Task: estimate the HSE06 on r2SCAN+rVV10 geometries result for wurtzite AlN with Zr on 6.25% of the cation sites and compensating vacancies on 2.08% of the cation sites ((0001) film at +3% biaxial strain, one quasi-random Al44Zr3N48 cell) (remark: this method missed its lab check).
Answer: calculated electronic band gap (counting any defect levels) 3.79 eV

Task: estimate the HISS result for fluorine substituting for oxygen in amorphous indium gallium zinc oxide (In:Ga:Zn = 1:2:1) (where the host O had bonds of 1.83 Å to Ga, 2.06 Å to In and 2.19 Å to Zn) (remark: a learned potential made the glass; not checked against measurements; one site in one model; may include the glass's own relaxation; includes a lasting rearrangement of the glass).
Answer: transition level ε(1-/1+) measured down from the CBM -0.37 eV

Q: What does rev-vdW-DF2 give for the reaction Al(CH3CH(CH2)CH3)3F* + RhF5* → Al(CH3CH(CH2)CH3)2F* + Rh(CH3CH(CH2)CH3)F5* on Al/Rh-terminated RhAl(110) (remark: this method missed its lab check; a lower path, on which other bonds change too, may exist; only an estimate, as no saddle converged; a reactant or product has no intact minimum)?
A: The transition-state energy relative to the separately adsorbed reactants is 2.23 eV.

Q: What does LC-ωPBE-D3(BJ)/SMD//B3LYP-D4 give for the cleavage of the Si–Ge bond by aqueous F⁻ in the SiH$_2$(OH)-GeH$_3$ cluster model of SiGe (1 M etchant, 3 more waters treated explicitly, associative channel) (remark: this method missed its lab check)?
A: The relative Gibbs energy of the pre-reactive complex (25 °C, separated reactants as zero) is 25.0 kJ/mol, the Gibbs free energy of the first intermediate (adduct) relative to the separated reactants at 25 °C is 36.4 kJ/mol, the Gibbs free energy of TS2 (Si–Ge bond cleavage) relative to the separated reactants at 25 °C is 59.1 kJ/mol, the ΔG of the second intermediate vs. separated reactants (bond broken, new group bound to the center, 25 °C) is 49.7 kJ/mol, the ΔG(TS3, H transfer) vs. separated reactants at 25 °C is 46.4 kJ/mol and the relative Gibbs energy of the post-reaction complex (25 °C, separated reactants as zero) is -39.4 kJ/mol.

Q: What does r2SCAN + T-matrix and Boltzmann transport give for Ga-site C in gallium antimonide (defect charge +1, concentration 1e20 cm⁻³, carrier-phonon scattering not included) (remark: this method missed its lab check on dopants that give free carriers)?
A: The avg. phonon-defect scattering rate (ΔM only, f = 0.5 THz) is 0.013 ns⁻¹, the avg. phonon-defect scattering rate (ΔM only, f = 1 THz) is 0.25 ns⁻¹, the avg. phonon-defect scattering rate (ΔM only, f = 1.5 THz) is 2.9 ns⁻¹, the avg. phonon-defect scattering rate (ΔM only, f = 2 THz) is 15 ns⁻¹ and the avg. phonon-defect scattering rate (ΔM only, f = 3 THz) is 2.9 ns⁻¹.

Task: estimate the ωB97X-D3(BJ) result for gaseous ICl⁺ (doublet, cation of: iodine monochloride).
Answer: Hirshfeld partial charge on iodine 0.77 e, Hirshfeld partial charge on chlorine 0.23 e, Hirshfeld spin population ρ$_{spin}$(I) 0.75 and Hirshfeld spin population ρ$_{spin}$(Cl) 0.25

Task: estimate the PBE0-D3(BJ)//ωB97X-D3(BJ) result for the gas-phase dissociative electron attachment e⁻ + SnMe3(OCH2CF3) → SnMe2(OCH2CF3)⁻ + CH3 (remark: not checked against measurements).
Answer: thermodynamic threshold energy at 0 K 0.66 eV

Q: What does ωB97M-V/SMD//B3LYP-D4 give for the aqueous cleavage of the Si-O bond of Si(NHSiH3)2(OH)-OSiH3 (a cluster model of silicon oxynitride) by acid hydrolysis with H3O⁺ (3 further explicit waters, etchant at 1 mol/L, associative path) (remark: this method missed its lab check)?
A: The maximum Gibbs energy rise from the reactants or any minimum to a later transition state at 25 °C is 60.5 kJ/mol, the log10 of the per-bond transition state theory rate in s⁻¹ at 25 °C in 1 M etchant is 2.2 and the log_10 of the per-bond second-order Eyring rate constant (M⁻¹ s⁻¹) at 25 °C in the dilute limit is 2.2.

Q: What does r2SCAN+rVV10 on rescaled rev-vdW-DF2 geometries give for N out-diffusion at the Si-terminated tetragonal MoSi$_2$(112) surface (4.8 N/nm² adlayer (4 per cell), initial state: weakest-bound atom at its most stable site up to 2.15 Å deep, final state: at its most stable surface site, others adsorbed throughout) (remark: not checked against measurements)?
A: The energy barrier for the entire pathway, neglecting zero-point vibrational energy is 0.45 eV.

Task: estimate the rev-vdW-DF2 result for the reaction SiHN(CH3)2* → N(CH3)2* + SiH* on Si-terminated HfSi(210) (axes b < c < a) (remark: not checked against measurements).
Answer: surface reaction energy ΔE, each adsorbate in its own cell 0.66 eV

Q: What does one-shot HSE06 on r2SCAN+rVV10 orbitals and geometries give for a free-standing (001) slab of polar orthorhombic (Pca21) HfO$_2$ with 6 cation layers (polar axis c, 1×2 cell, with 2 × (OH⁻ added on the positive face and H⁺ added on the negative face), doped with 1 Al for Hf and 1 F for O per 52 Å² cell, dopants in the middle layers) (remark: not checked against measurements; sensitive to the arrangement of H; the k-mesh can miss a band edge)?
A: The ionisation potential at the positive polar surface is 7.71 eV, the E$_{vac}$ − E$_{VBM}$ at the negative polar surface is 6.60 eV, the electron affinity χ of the positively poled surface is 2.43 eV, the EA of the negatively polarized surface is 1.32 eV and the calculated electronic band gap (counting any surface states) is 5.29 eV.

Task: estimate the HSE06 result for interstitial O next to interstitial O in InGaZnO4 (space group P2/m) (with its cations ordered, in its lowest form at each charge) (remark: the pair may not be bound; not checked against measurements).
Answer: transition level ε(2-/0) measured from the VBM 2.51 eV, pressure coefficient of ε(0/-2) − E$_V$ -10 meV/GPa and d[E$_C$ − ε(0/-2)]/dP 33 meV/GPa

Task: estimate the r2SCAN+rVV10 result for the reaction Al-O + H2S → Al-SH + H-O of one molecule with one Al-O bond in non-crystalline Al$_2$O$_3$ (pre-reaction complex at one 1.77 Å bond chosen for its low TS energy, attacked Al coordinated by 4 O, leaving O by 3 Al at 91° and 138° to that bond) (remark: a learned potential made the glass).
Answer: r(Al_attacked–O_leaving) 1.80 Å, Al···S separation of the attacked centre and the guest molecule's S 2.57 Å, S–H distance (S from the molecule, H the transferred atom) 1.34 Å and O···H distance (leaving atom to transferred atom) 2.18 Å

Q: What does r2SCAN give for an O atom (bonded to 1 In and 2 Ga; 2.86 Å from the defect) at an O vacancy holding two H (charge +2; as one H on metal and a hydroxyl; the missing O was bonded to 2 In, 1 Ga and 1 Zn; nearest metals In at 2.0 Å, In at 2.2 Å, Ga at 2.2 Å, Zn at 2.9 Å and Ga at 3.4 Å) in amorphous indium gallium zinc oxide with an atomic ratio of In:Ga:Zn = 3:1:2 (remark: such values missed their lab check; a learned potential made the glass)?
A: The oxygen-17 quadrupolar coupling C_Q is 4.72 MHz and the electric field gradient asymmetry parameter is 0.18.

Task: estimate the r2SCAN result for the Si–F complex ($\mathrm{Si_{Hf}}$–$\mathrm{F_{i}}$) in monoclinic hafnia (in the q = -1 charge state).
Answer: O Bader charge averaged over 3 atoms located 2.0 Å from the center of the defect -1.50 e, atoms-in-molecules (AIM) charge of one oxygen atom 2.6 Å from the defect's center -1.29 e, O Bader charge averaged over 3 atoms located 2.7 Å from the center of the defect -1.27 e, Hf Bader charge averaged over 2 atoms located 3.4 Å from the center of the defect 2.63 e, Hf Bader charge averaged over 2 atoms located 3.5 Å from the center of the defect 2.66 e and atoms-in-molecules (AIM) charge of one hafnium atom 3.7 Å from the defect's center 2.65 e

Q: What does r2SCAN + Landauer transport give for the Σ3 (110) twist grain boundary in bcc W (remark: this method missed its lab check; may not be converged)?
A: The AR is 1.48 fΩ m², the ⟨R⟩, average electron reflection probability is 54.4 % and the Landauer conductance per unit cross-sectional area is 0.3669 ×10¹⁵ S/m².

Task: estimate the PBE0-D3(BJ)//ωB97X-D3(BJ) result for the formation of the C$_2$H$_4$⁺/LaCl$_3$⁻ ion pair in electron collisions with free LaCl$_3$(C$_2$H$_4$) molecules (remark: not checked against measurements).
Answer: thermodynamic threshold energy at 0 K 9.42 eV

Task: estimate the r2SCAN+rVV10 result for MoF6 adsorbed on β-Si3N4(0001) with 6.0 NH2 and 6.0 NH per nm² (coverage 0.67 per nm², intact) (remark: the gap nearly closes, so it's sensitive to the cell and method; at best metastable, as a reacted form is lower in r2SCAN+rVV10).
Answer: d$_{min}$(Mo_ads-N_surf) 2.23 Å, shortest N-H···F hydrogen bond length, from surface H to acceptor F 2.15 Å and largest change in molybdenum-fluorine bond length on adsorption 0.054 Å

Q: What does PBEsol (partly with r2SCAN force constants) + T-matrix and Boltzmann transport give for Ga-site Si in gallium(III) nitride (+1 charge state, excluding phonon scattering by free carriers, isotropic average) (remark: the same calculation in r2SCAN missed its lab check on dopants that give free carriers; the defect's scattering is probably a little low)?
A: The κ$_{lat}$(300 K) at a defect concentration of 1×10¹⁷ cm⁻³ is 224 W/m·K, the κ$_{lat}$(300 K) at a defect concentration of 1×10¹⁸ cm⁻³ is 222 W/m·K, the lattice heat conductivity for 1 × 10¹⁹ defects per cubic centimeter at 300 K is 208 W/m·K, the lattice thermal conductivity (LTC) with 1 × 10^20 defects/cm^3 at T = 300 K is 154 W/m·K and the κ$_{ph}$ (T = 300 K, n$_{def}$ = 1 × 10²¹ cm⁻³) is 76.6 W/m·K.

Q: What does transition-state theory on r2SCAN+rVV10 give for the reaction Ru(EtCp)2 → C14H17Ru* + H* (by C-H scission; Ru(EtCp)2 = bis(ethylcyclopentadienyl)ruthenium) on pristine Ru(0001) (1.01 nm² supercell, gas pressure 10 Pa) (remark: this method missed its lab check on sticking probabilities; a higher saddle may lie on the way; crowded by its periodic images)?
A: The common logarithm of the rate coefficient for the reverse process (per second) at 250 °C is 7.6 and the log10 of the reactive uptake coefficient at 250 °C is 0.0.

Q: What does ωB97M-V//ωB97X-D3(BJ) give for P(SiH$_3$)(g) dissociating to P(g) and SiH$_3$(g) (remark: not checked against measurements)?
A: The BDE at 0 K is 2.72 eV.

Q: What does r2SCAN+rVV10 give for the reaction C2H5O* + H* → EtOH at a full inhibitor layer of ethanol (bound by EtOH + OH* → C2H5O* + H2O; 3.4 per nm²) on amorphous SiO$_2$ with 4.1×10¹⁴ OH/cm² (1.45 nm² surface unit cell) (remark: one patch of a glass that a learned potential made; the slab has a lower form)?
A: The q$_{Bader}$ of the reacting Si atom at the transition state is 3.32 e and the q$_{Bader}$ of the reacting H atom at the transition state is 0.67 e.

Task: estimate the r2SCAN result for an O atom (bonded to 2 In, 1 Ga and 1 Zn; 2.85 Å from the defect) at an O vacancy holding one H (charge +1; as H on metal; the missing O was bonded to 2 In, 1 Ga and 1 Zn; nearest metals In at 2.1 Å, Ga at 2.1 Å, In at 2.2 Å, Zn at 2.4 Å and Zn at 3.4 Å) in amorphous indium gallium zinc oxide with an atomic ratio of In:Ga:Zn = 4:1:1 (remark: such values missed their lab check; a learned potential made the glass).
Answer: oxygen-17 quadrupolar coupling C_Q -4.34 MHz and electric field gradient asymmetry parameter 0.87

Task: estimate the RPBE//rev-vdW-DF2 result for the reaction Sc(N(CH3)2)3* + H* → Sc(N(CH3)2)2* + HN(CH3)2* on Al/Sc-terminated Al3Sc(111) (remark: this method puts whole depositions too far uphill).
Answer: surface reaction energy ΔE, each adsorbate in its own cell 0.05 eV

Q: What does RPA+rSE@PBEsol//r2SCAN+rVV10 give for H2O adsorbed on a free monolayer of MoS2 (coverage 0.72 per nm², intact) (remark: not checked against measurements; probably bound too strongly, as single excitations are large)?
A: The E$_{ads}$ (negative for stable adsorption) is -0.14 eV.

Task: estimate the CCSD(T)//ωB97X-D3(BJ) result for gaseous InH2(NEt2) (name: (diethylamido)dihydridoindium) (remark: not checked against measurements).
Answer: vertical ionization energy 7.85 eV, first adiabatic ionization energy 7.26 eV, electron affinity E(optimized neutral) − E(optimized anion) 0.46 eV and vertical detachment energy of the anion 1.16 eV

Task: estimate the r2SCAN+rVV10 result for Sr (single atom) / free-standing pristine 1L 1H-MoTe$_2$ (at its landing site).
Answer: q$_{Bader}$(Sr) 1.15 e, Hirshfeld magnetic moment of Sr 0.48 μB, total magnetisation 2 μB and shortest Sr–Te interatomic distance 3.18 Å

Q: What does HSE06 on r2SCAN geometries give for a Zn atom (bonded to 3 O; to 4 O without the defect; 2.71 Å from the defect) at interstitial H (charge -1; as a hydroxyl; nearest metals In at 2.5 Å, In at 2.7 Å, Zn at 2.7 Å, In at 2.8 Å and Ga at 3.0 Å) in amorphous indium gallium zinc oxide with an atomic ratio of In:Ga:Zn = 2:1:1 (remark: such values missed their lab check; a learned potential made the glass; metals trap two of the electrons, and in HSE06 such forms are almost never as stable as charge +1; includes a lasting rearrangement of the glass)?
A: The C_Q (e²qQ/h) of ⁶⁷Zn is 47.2 MHz.

Task: estimate the RPBE//rev-vdW-DF2 result for fluorine adatom on the (111) surface of molybdenum (remark: the same calculation in rev-vdW-DF2 missed its lab check on binding energies).
Answer: harmonic ΔG$_{ads}$ at 200 °C, 10 Pa -4.04 eV, harmonic ΔG$_{ads}$ at 300 °C, 10 Pa -3.84 eV and harmonic ΔG$_{ads}$ at 400 °C, 10 Pa -3.64 eV

Q: What does r2SCAN give for an O atom (bonded to 3 In and 1 Zn; 3.73 Å from the defect) at an O vacancy (charge +2; the missing O was bonded to 4 In; nearest metals In at 2.1 Å, In at 2.4 Å, In at 2.5 Å, In at 2.6 Å and Zn at 3.7 Å) in amorphous indium gallium zinc oxide with an atomic ratio of In:Ga:Zn = 5:1:3 (remark: not checked against measurements; a learned potential made the glass; without the cell's charged background, about 0.2 eV higher per unit of positive charge; with the core hole its sign may differ)?
A: The O 1s BE shift (initial state only) vs. mean O BE of the defect-free film is -0.13 eV and the initial-state O 1s core-level shift (CLS) from the same atom's binding energy in the pristine structure is -0.06 eV.

Task: estimate the r2SCAN+rVV10 result for the reaction SiHCl3(g) → SiHCl2* + Cl* (dissociative adsorption) at the two atoms of one dimer (bare Si and bare Si) on otherwise H-covered Si(001)-2×1, with one Sb atom just under the site (2.36 nm² cell) (remark: this method missed its lab check on barriers; a lower path may exist).
Answer: activation barrier from the adsorbed state 0.31 eV, transition-state energy relative to the separated reactants -0.06 eV, reverse barrier 1.45 eV and effective energy barrier (largest climb from any state to any later state on the path) 0.31 eV

Q: What does HSE06 (partly with r2SCAN force constants) + T-matrix and Boltzmann transport give for N-site H in boron nitride (space group F$\bar{4}$3m, No. 216) (q = +1, 1 unpaired spin, without phonon-carrier scattering) (remark: the same calculation in r2SCAN missed its lab check on dopants that give free carriers; the defect's scattering is probably a little low; leaves out scattering by the defect's spin or reorientation; from a small supercell, whose images affect the defect strongly)?
A: The κ$_{lat}$(300 K) at a defect concentration of 1×10¹⁷ cm⁻³ is 899 W/m·K, the κ$_{lat}$(300 K) at a defect concentration of 1×10¹⁸ cm⁻³ is 856 W/m·K, the lattice heat conductivity for 1 × 10¹⁹ defects per cubic centimeter at 300 K is 650 W/m·K, the lattice thermal conductivity (LTC) with 1 × 10^20 defects/cm^3 at T = 300 K is 292 W/m·K and the κ$_{ph}$ (T = 300 K, n$_{def}$ = 1 × 10²¹ cm⁻³) is 92.4 W/m·K.